Calculated properties

ThCr2Si2-type KNi2Se2 (No. 139); r2SCAN with spin-orbit coupling, self-consistent; K (self-consistent r2SCAN+SOC) 1.017 MJ/m³; self-consistent r2SCAN magnetic anisotropy energy per magnetic atom 0.321 meV
Mn2Pd3 (No. 139); r2SCAN with spin-orbit coupling, self-consistent; K (self-consistent r2SCAN+SOC) -0.722 MJ/m³; self-consistent r2SCAN magnetic anisotropy energy per magnetic atom -0.166 meV
Fe6CoGe (No. 166); r2SCAN with spin-orbit coupling, self-consistent; K (self-consistent r2SCAN+SOC) 0.83 MJ/m³; self-consistent r2SCAN magnetic anisotropy energy per magnetic atom 0.070 meV